Calculated properties

Task: estimate the r2SCAN+D3(BJ) result for P substituting for S (next to 3 Hf) in HfTaS2Se2 (P3m1) (1 in 8).
Answer: lattice parameter a 3.551 Å, lattice constant c 12.02 Å, average distance from the dopant site to its 3 nearest neighbors 2.514 Å and relative change in volume per atom -1.253 %

Task: estimate the MACE-MPA-0 (machine-learned potential) result for a neutral vacant oxygen site in trigonal Lu2O2S (P-3m1) (pure-element reservoirs, 30-atom supercell).
Answer: defect formation enthalpy ΔHf 6.53 eV

Task: estimate the optB88-vdW result for monoclinic PbSnS2 (C2/m).
Answer: theoretical ε(lowest unoccupied) − ε(highest occupied) 0.000 eV

Q: What does SOGGA give for a (11-20)-oriented surface of rhombohedral Hf2CSb (R-3m) (thickness t = 10.1 Å) (remark: doubtful: it includes the strain energy of another functional's geometry)?
A: The surface energy per unit area is 2.08 J/m^2.